Crystal	Symmetry	Case	Theory	Bulk elastic modulus [GPa]
trigonal As2BGa2Sb	P3m1	-	PET-OMAD-S (machine-learned potential)	73
orthorhombic aluminum tantalate (AlTaO4)	Cmcm	-	SevenNet-l3i5 (machine-learned potential)	91
tetragonal MgNi2Si3	I4/mmm	-	PET-OMat-S (machine-learned potential)	114
InGa5BSb7	R3m	-	PET-OMAD-S (machine-learned potential)	51
tetragonal In4MnRh2	P4/mmm	-	DFT-PBEsol	121
monoclinic OsV10	C2/m	-	DFT (r2SCAN)	216
Ca2CdO3	Immm	on the lattice of Ca2MgO3	DFT-PBEsol	176
monoclinic GdRbSSe	P2/m	-	DFT-PBEsol	41
orthorhombic AlMgZr6	Amm2	-	PET-OMAD-S (machine-learned potential)	84
tetragonal Pt2ScY	P4/mmm	-	DFT-PBEsol	136
monoclinic AsLa4SnTe2	P2/m	-	hybrid DFT (HSE06)	57
trigonal Ga2In5N8Sb	P3m1	-	MACE-MPA-0 (machine-learned potential)	115